Computed values

H in an interstitial position in rutile titanium dioxide [P4_2/mnm] (total magnetic moment 0 μB for q = +1 and 1 μB for q = 0) was studied in HSE06 hybrid DFT (remark: depends on the cell's size), where its mass-weighted displacement ΔQ between charge states +1 and 0 equals 2.92 amu^½ Å and its maximum displacement of any atom between the q = +1 and q = 0 geometries equals 0.12 Å.

Within r2SCAN meta-GGA, a Zn atom (bonded to 5 O; to 4 O without the defect; 3.73 Å from the defect) at an O vacancy with one H 2.9 Å away (charge -1; as H on metal; the missing O was bonded to 3 Ga; the metals nearest to the vacant site are Ga at 1.5 Å, Ga at 1.6 Å, Ga at 2.1 Å, Ga at 3.1 Å and Ga at 3.5 Å) in amorphous Ga-Zn mixed oxide with a molar Ga-to-Zn ratio of 5:1 (remark: such values missed their lab check; a learned potential made the glass; metals trap two of the electrons) is found to have a ⁶⁷Zn quadrupolar coupling constant C_Q of 12.1 MHz and an asymmetry η_Q of the quadrupole coupling tensor of 0.68.

Within DD-r²SCAN, the Si-As pair (Si_{i}–As_{Si}) in diamond cubic silicon [Fd-3m] (overall spin moment 1 μB when the defect charge is +2, 0 μB when it is +1, metastable arrangement when it is +1) (remark: one charge is never the lowest (negative U); it has rearranged away from the named sites; the pair isn't bound at some charges) is found to have a (2+/+) level relative to the valence band maximum of 0.35 eV and a (2+/+) level's depth below the conduction band minimum of 0.80 eV.

The band of the Si-O stretch of OH bonded to Si (mixed with the bend of OH bonded to Si; the lower in wavenumber of 2 such; one mode per cell) at the reacting site after the step Hf-O-H* + SiH3(NiPr2) → Hf-O-SiH3* + HNiPr2 (earlier: HfCl4 binds at O-H and loses Cl as HCl, then H2O replaces the grafted group's Cl with OH, releasing HCl (three times)) on α-cristobalite SiO2(101) surface with 4.9 single silanol groups per nm² (in-plane cell area of 1.6 nm²) was studied in rev-vdW-DF2 (remark: not checked against measurements; the product may have lower forms), where its IR band intensity per simulation cell (electric field along the surface normal) equals 19 km/mol.